Computed values

Crystal	System	Method	Remark	Result
anatase cell of 16 TiO<sub>2</sub> units with gallium replacing 1 of the titanium atoms and 1 H in the interstices	relaxed to zero stress, lowest-energy configuration sampled, SG P1, axes as in ideal anatase, a ≤ b	PBEsol on r2SCAN+rVV10 geometries	not checked against measurements	mean Born effective charge of Ti along a 6.48 e; mean Born effective charge of Ti along b 6.33 e; mean Born effective charge of Ti along c 5.56 e; mean Born effective charge of Ga along a 4.00 e; mean Born effective charge of Ga along b 3.62 e; mean Born effective charge of Ga along c 3.91 e
(W, N) co-doped rutile TiO<sub>2</sub> with 1 W replacing Ti and 2 N replacing O in 8 formula units	stress-free Cm structure, most stable atomic arrangement found, ideal rutile cell setting (a ≤ b)	PBEsol on r2SCAN+rVV10 geometries	not checked against measurements	mean Born effective charge of Ti along a 6.25 e; mean Born effective charge of Ti along b 6.25 e; mean Born effective charge of Ti along c 7.52 e; mean Born effective charge of W along a 6.98 e; mean Born effective charge of W along b 6.98 e; mean Born effective charge of W along c 7.24 e
rutile TiO<sub>2</sub> with 1 Ti replaced by Ge in a supercell of 8 formula units	stress-free, space group C2/m, the ideal rutile cell's axes a ≤ b	PBEsol on r2SCAN+rVV10 geometries	not checked against measurements	mean Born effective charge of Ti along a 6.06 e; mean Born effective charge of Ti along b 6.06 e; mean Born effective charge of Ti along c 7.37 e; mean Born effective charge of Ge along a 4.86 e; mean Born effective charge of Ge along b 4.86 e; mean Born effective charge of Ge along c 5.39 e
perovskite cell of 8 BaTiO<sub>3</sub> units with 6 of its titanium atoms replaced by hafnium	one quasi-random atomic arrangement, vanishing stress tensor, symmetry P4mm, pseudo-cubic axes a, b, c from shortest to longest	PBEsol on r2SCAN+rVV10 geometries	not checked against measurements	mean Born effective charge of Ti along a 5.94 e; mean Born effective charge of Ti along b 5.94 e; mean Born effective charge of Ti along c 5.08 e; mean Born effective charge of O along a -2.94 e; mean Born effective charge of O along b -2.94 e; mean Born effective charge of O along c -2.82 e
CaTiO<sub>3</sub> in the perovskite structure with 3 Y and 3 Al substituting for Ca and Ti, respectively, per 8 f.u.	one SQS realization, zero-stress geometry, s.g. P1, a ≤ b ≤ c in pseudocubic notation	PBEsol on r2SCAN+rVV10 geometries	not checked against measurements	mean Born effective charge of Ti along a 6.31 e; mean Born effective charge of Ti along b 6.40 e; mean Born effective charge of Ti along c 5.69 e; mean Born effective charge of Al along a 3.25 e; mean Born effective charge of Al along b 3.16 e; mean Born effective charge of Al along c 3.92 e
perovskite cell of 4 SrTiO<sub>3</sub> units with 1 of its strontium atoms replaced by barium	(001) film clamped to the lattice of LaNiO3, space group Cmm2, pseudocubic axes a ≤ b	PBEsol on r2SCAN+rVV10 geometries	not checked against measurements; for one orientation of the dopants	mean Born effective charge of Ti along a 7.16 e; mean Born effective charge of Ti along b 7.03 e; mean Born effective charge of Ti along c 5.27 e; mean Born effective charge of O along a -3.25 e; mean Born effective charge of O along b -3.21 e; mean Born effective charge of O along c -2.66 e
(Sr, F) co-doped rutile TiO<sub>2</sub> with 1 Sr replacing Ti and 2 F replacing O in 16 formula units	lowest-energy configuration found, relaxed to zero stress, space group P1, parent rutile axes with a ≤ b	PBEsol on r2SCAN+rVV10 geometries	not checked against measurements; the rutile cell can't hold a distortion that may lower it	mean Born effective charge of Ti along a 5.78 e; mean Born effective charge of Ti along b 5.72 e; mean Born effective charge of Ti along c 6.95 e; mean Born effective charge of Sr along a 2.81 e; mean Born effective charge of Sr along b 2.71 e; mean Born effective charge of Sr along c 3.17 e
(110)-oriented TiO<sub>2</sub>/HfO<sub>2</sub> superlattice in the rutile structure	alternating 3 and 1 cation layers, stress-free, space group Pm, axes of the ideal rutile cell with a ≤ b	PBEsol on r2SCAN+rVV10 geometries	not checked against measurements; the rutile cell can't hold a distortion that may lower it	mean Born effective charge of Ti along a 5.40 e; mean Born effective charge of Ti along b 5.40 e; mean Born effective charge of Ti along c 7.20 e; mean Born effective charge of Hf along a 6.17 e; mean Born effective charge of Hf along b 6.17 e; mean Born effective charge of Hf along c 6.15 e
anatase TiO2 with 1 Zr for Ti in 8 formula units	(001) film at 0% biaxial strain, space group P-42m, the ideal anatase cell's axes a ≤ b	PBEsol on r2SCAN+rVV10 geometries	not checked against measurements	mean Born effective charge of Ti along a 6.49 e; mean Born effective charge of Ti along b 6.49 e; mean Born effective charge of Ti along c 5.56 e; mean Born effective charge of Zr along a 5.91 e; mean Born effective charge of Zr along b 5.91 e; mean Born effective charge of Zr along c 5.82 e
rutile TiO<sub>2</sub>	(110) film strained 25% of the way to the lattice of RuO2, space group Cmmm, the ideal rutile cell's axes a ≤ b	PBEsol on r2SCAN+rVV10 geometries	not checked against measurements; its symmetry isn't settled	mean Born effective charge of Ti along a 6.39 e; mean Born effective charge of Ti along b 6.39 e; mean Born effective charge of Ti along c 7.63 e; mean Born effective charge of O along a -3.19 e; mean Born effective charge of O along b -3.19 e; mean Born effective charge of O along c -3.81 e
perovskite cell of 4 SrTiO<sub>3</sub> units with 3 of its strontium atoms replaced by barium	lowest arrangement found, (001) film at -3% biaxial strain, space group P4mm, pseudocubic axes a ≤ b	PBEsol on r2SCAN+rVV10 geometries	not checked against measurements; for one orientation of the dopants	mean Born effective charge of Ti along a 6.97 e; mean Born effective charge of Ti along b 6.97 e; mean Born effective charge of Ti along c 4.93 e; mean Born effective charge of O along a -3.23 e; mean Born effective charge of O along b -3.23 e; mean Born effective charge of O along c -2.59 e
anatase TiO<sub>2</sub>:Al,Mo (2 Al and 1 Mo at Ti sites, 16-formula-unit cell)	most stable of the configurations tested, unstressed P-4m2 structure, axes as in ideal anatase with a ≤ b	PBEsol on r2SCAN+rVV10 geometries	not checked against measurements	mean Born effective charge of Ti along a 6.36 e; mean Born effective charge of Ti along b 6.36 e; mean Born effective charge of Ti along c 5.51 e; mean Born effective charge of Al along a 3.97 e; mean Born effective charge of Al along b 3.97 e; mean Born effective charge of Al along c 3.48 e
perovskite BaTiO3 with 2 Y for Ba and 1 Ba vacancy in 8 formula units	lowest arrangement found, stress-free, space group P4mm, pseudocubic axes a ≤ b ≤ c	PBEsol on r2SCAN+rVV10 geometries	not checked against measurements; functionals give different forms of the perovskite cell	mean Born effective charge of Ti along a 6.46 e; mean Born effective charge of Ti along b 6.46 e; mean Born effective charge of Ti along c 4.49 e; mean Born effective charge of O along a -3.04 e; mean Born effective charge of O along b -3.04 e; mean Born effective charge of O along c -2.45 e
rutile TiO2 with 2 Er for Ti and 1 O vacancy in 16 formula units	lowest arrangement found, stress-free, space group P1, the ideal rutile cell's axes a ≤ b	PBEsol on r2SCAN+rVV10 geometries	not checked against measurements; the rutile cell can't hold a distortion that may lower it	mean Born effective charge of Ti along a 5.64 e; mean Born effective charge of Ti along b 5.60 e; mean Born effective charge of Ti along c 6.69 e; mean Born effective charge of Er along a 4.13 e; mean Born effective charge of Er along b 4.16 e; mean Born effective charge of Er along c 4.88 e
anatase TiO2 with 1 Y for Ti and 1 P for Ti in 8 formula units	lowest arrangement found, stress-free, space group Cm, the ideal anatase cell's axes a ≤ b	PBEsol on r2SCAN+rVV10 geometries	not checked against measurements; the anatase cell is partly reconstructed	mean Born effective charge of Ti along a 6.23 e; mean Born effective charge of Ti along b 5.90 e; mean Born effective charge of Ti along c 4.32 e; mean Born effective charge of Y along a 4.03 e; mean Born effective charge of Y along b 3.86 e; mean Born effective charge of Y along c 4.63 e
rutile TiO<sub>2</sub>	I-4 phase, (001) film at 50% of the coherency strain on MoO<sub>2</sub>, ideal rutile frame with a ≤ b	PBEsol on r2SCAN+rVV10 geometries	not checked against measurements	mean Born effective charge of Ti along a 5.57 e; mean Born effective charge of Ti along b 5.57 e; mean Born effective charge of Ti along c 7.51 e; mean Born effective charge of O along a -2.79 e; mean Born effective charge of O along b -2.79 e; mean Born effective charge of O along c -3.75 e
rutile TiO<sub>2</sub>	(100) film at -2% biaxial strain, space group Pnnm, the ideal rutile cell's axes	PBEsol on r2SCAN+rVV10 geometries	not checked against measurements	mean Born effective charge of Ti along a 6.37 e; mean Born effective charge of Ti along b 5.96 e; mean Born effective charge of Ti along c 7.64 e; mean Born effective charge of O along a -3.18 e; mean Born effective charge of O along b -2.98 e; mean Born effective charge of O along c -3.82 e
SrTiO<sub>3</sub> in the perovskite structure with 4 La and 4 Sc substituting for Sr and Ti, respectively, per 8 f.u.	one SQS realization, zero-stress geometry, s.g. P1, a ≤ b ≤ c in pseudocubic notation	PBEsol on r2SCAN+rVV10 geometries	not checked against measurements	mean Born effective charge of Ti along a 5.94 e; mean Born effective charge of Ti along b 5.91 e; mean Born effective charge of Ti along c 5.97 e; mean Born effective charge of Sc along a 4.38 e; mean Born effective charge of Sc along b 4.34 e; mean Born effective charge of Sc along c 4.62 e
(Y, F) co-doped rutile TiO<sub>2</sub> with 1 Y replacing Ti and 1 F replacing O in 8 formula units	stress-free Cm structure, most stable atomic arrangement found, ideal rutile cell setting (a ≤ b)	PBEsol on r2SCAN+rVV10 geometries	not checked against measurements	mean Born effective charge of Ti along a 5.66 e; mean Born effective charge of Ti along b 5.66 e; mean Born effective charge of Ti along c 6.66 e; mean Born effective charge of Y along a 4.29 e; mean Born effective charge of Y along b 4.29 e; mean Born effective charge of Y along c 4.95 e
(001)-oriented SrTiO<sub>3</sub>/BaZrO<sub>3</sub> perovskite superlattice	2 and 2 cation planes in turn, stress-free, space group Pc, pseudocubic axes a ≤ b	PBEsol on r2SCAN+rVV10 geometries	not checked against measurements	mean Born effective charge of Ti along a 5.31 e; mean Born effective charge of Ti along b 5.31 e; mean Born effective charge of Ti along c 6.15 e; mean Born effective charge of Zr along a 6.16 e; mean Born effective charge of Zr along b 6.16 e; mean Born effective charge of Zr along c 6.37 e
zinc-doped TiO<sub>2</sub> anatase (1 Zn in place of titanium and 1 vacant oxygen site in 12 formula units)	configuration: lowest energy found, stress: zero, space group: Cm, axes: ideal anatase with a ≤ b	PBEsol on r2SCAN+rVV10 geometries	not checked against measurements	mean Born effective charge of Ti along a 6.30 e; mean Born effective charge of Ti along b 5.81 e; mean Born effective charge of Ti along c 5.60 e; mean Born effective charge of Zn along a 2.74 e; mean Born effective charge of Zn along b 1.91 e; mean Born effective charge of Zn along c 2.79 e
Ga-doped rutile TiO<sub>2</sub> with 2 Ga replacing Ti and 1 O vacancy per 24 formula units	lowest arrangement found, stress-free, space group Amm2, the ideal rutile cell's axes a ≤ b	PBEsol on r2SCAN+rVV10 geometries	not checked against measurements	mean Born effective charge of Ti along a 5.96 e; mean Born effective charge of Ti along b 5.96 e; mean Born effective charge of Ti along c 7.43 e; mean Born effective charge of Ga along a 3.86 e; mean Born effective charge of Ga along b 3.86 e; mean Born effective charge of Ga along c 3.35 e
perovskite cell of 8 BaTiO<sub>3</sub> units with 2 of its barium atoms replaced by calcium	one quasi-random atomic arrangement, vanishing stress tensor, symmetry P4mm, pseudo-cubic axes a, b, c from shortest to longest	PBEsol on r2SCAN+rVV10 geometries	not checked against measurements	mean Born effective charge of Ti along a 6.91 e; mean Born effective charge of Ti along b 6.91 e; mean Born effective charge of Ti along c 5.56 e; mean Born effective charge of O along a -3.20 e; mean Born effective charge of O along b -3.20 e; mean Born effective charge of O along c -2.78 e
layered perovskite Sr<sub>4</sub>Ti<sub>3</sub>O<sub>10</sub> (Ruddlesden-Popper) with 1 La in place of Sr and 1 Al in place of Ti for every 2 formula units	lowest arrangement found, stress-free, space group C2, the ideal Ruddlesden-Popper cell's axes a ≤ b	PBEsol on r2SCAN+rVV10 geometries	not checked against measurements	mean Born effective charge of Ti along a 6.80 e; mean Born effective charge of Ti along b 6.62 e; mean Born effective charge of Ti along c 5.74 e; mean Born effective charge of Al along a 3.83 e; mean Born effective charge of Al along b 3.86 e; mean Born effective charge of Al along c 3.54 e
anatase TiO<sub>2</sub> with 1 Ti replaced by Ce in a supercell of 8 formula units	stress-free, space group Cmm2, the ideal anatase cell's axes a ≤ b	PBEsol on r2SCAN+rVV10 geometries	not checked against measurements; functionals give different space groups	mean Born effective charge of Ti along a 6.63 e; mean Born effective charge of Ti along b 6.32 e; mean Born effective charge of Ti along c 5.40 e; mean Born effective charge of Ce along a 5.24 e; mean Born effective charge of Ce along b 5.68 e; mean Born effective charge of Ce along c 6.41 e
Ruddlesden-Popper Sr3Ti2O7 with 1 Hf for Ti in 2 formula units	stress-free, space group C2, the ideal Ruddlesden-Popper cell's axes a ≤ b	PBEsol on r2SCAN+rVV10 geometries	not checked against measurements	mean Born effective charge of Ti along a 6.78 e; mean Born effective charge of Ti along b 6.78 e; mean Born effective charge of Ti along c 5.71 e; mean Born effective charge of O along a -2.94 e; mean Born effective charge of O along b -2.94 e; mean Born effective charge of O along c -2.77 e
Al/F co-substituted anatase TiO<sub>2</sub> with 1 Al on the Ti sublattice and 1 F on the O sublattice per 8 f.u.	configuration: lowest energy found, stress: zero, space group: Cm, axes: ideal anatase with a ≤ b	PBEsol on r2SCAN+rVV10 geometries	not checked against measurements	mean Born effective charge of Ti along a 6.09 e; mean Born effective charge of Ti along b 6.36 e; mean Born effective charge of Ti along c 5.32 e; mean Born effective charge of Al along a 3.33 e; mean Born effective charge of Al along b 3.67 e; mean Born effective charge of Al along c 3.71 e
rutile TiO<sub>2</sub> with 1 Ti replaced by Ba and 2 interstitial hydrogen in a supercell of 16 formula units	lowest-energy configuration found, relaxed to zero stress, space group P1, parent rutile axes with a ≤ b	PBEsol on r2SCAN+rVV10 geometries	not checked against measurements; the rutile cell is partly reconstructed; the rutile cell can't hold a distortion that may lower it	mean Born effective charge of Ti along a 5.63 e; mean Born effective charge of Ti along b 5.78 e; mean Born effective charge of Ti along c 6.90 e; mean Born effective charge of Ba along a 2.90 e; mean Born effective charge of Ba along b 2.98 e; mean Born effective charge of Ba along c 3.30 e
Zn/F co-substituted anatase TiO<sub>2</sub> with 1 Zn on the Ti sublattice and 2 F on the O sublattice per 8 f.u.	most stable of the configurations tested, unstressed P-42m structure, axes as in ideal anatase with a ≤ b	PBEsol on r2SCAN+rVV10 geometries	not checked against measurements	mean Born effective charge of Ti along a 5.94 e; mean Born effective charge of Ti along b 5.94 e; mean Born effective charge of Ti along c 5.70 e; mean Born effective charge of Zn along a 2.89 e; mean Born effective charge of Zn along b 2.89 e; mean Born effective charge of Zn along c 2.43 e
anatase cell of 8 TiO<sub>2</sub> units with aluminum replacing 1 of the titanium atoms and 1 H in the interstices	relaxed to zero stress, lowest-energy configuration sampled, SG P1, axes as in ideal anatase, a ≤ b	PBEsol on r2SCAN+rVV10 geometries	not checked against measurements	mean Born effective charge of Ti along a 6.40 e; mean Born effective charge of Ti along b 6.16 e; mean Born effective charge of Ti along c 5.35 e; mean Born effective charge of Al along a 3.66 e; mean Born effective charge of Al along b 3.35 e; mean Born effective charge of Al along c 3.65 e
rutile TiO<sub>2</sub> with 1 Ti replaced by Sn in a supercell of 8 formula units	(001) film at -2% biaxial strain, space group Immm, the ideal rutile cell's axes a ≤ b	PBEsol on r2SCAN+rVV10 geometries	not checked against measurements; functionals give different space groups	mean Born effective charge of Ti along a 6.34 e; mean Born effective charge of Ti along b 6.34 e; mean Born effective charge of Ti along c 7.36 e; mean Born effective charge of Sn along a 4.78 e; mean Born effective charge of Sn along b 4.78 e; mean Born effective charge of Sn along c 5.24 e
rutile TiO2 with 2 Ga for Ti and 2 interstitial H in 8 formula units	lowest arrangement found, stress-free, space group P1, the ideal rutile cell's axes a ≤ b	PBEsol on r2SCAN+rVV10 geometries	not checked against measurements	mean Born effective charge of Ti along a 5.23 e; mean Born effective charge of Ti along b 5.50 e; mean Born effective charge of Ti along c 6.85 e; mean Born effective charge of Ga along a 4.02 e; mean Born effective charge of Ga along b 3.83 e; mean Born effective charge of Ga along c 3.75 e